1. clean (110) surface of GaAs, surface Ga atom (bonded to 2 As, and to 2 O of the adsorbate; 0.6 Å below the adsorbate-free surface's top heavy atom) beside reacted O3 (split into O2 (on As and Ga) and O (on Ga)), adsorbate coverage of 0.74 per nm²: r²SCAN+rVV10 (remark: other products may be lower) shortest bond length Ga-As 2.45 Å, longest bond length Ga-As 2.51 Å, shortest bond length Ga-O (to the adsorbate) 1.95 Å, longest bond length Ga-O (to the adsorbate) 2.00 Å